Within harmonic transition-state theory on r2SCAN+rVV10//rev-vdW-DF2, Ru(CO)$_5$* dissociation into Ru(CO)$_4$* and CO* on O-precovered Ru(0001) (10.1 O/nm²) (1.59 nm² cell) (remark: the same calculation in rev-vdW-DF2 missed its lab check on clean surfaces' barriers; may be too fast, as any rise to the separated fragments isn't counted) is found to have a log10 of the reaction probability per collision from the gas (300 °C, if the layer doesn't block it) of 0.0.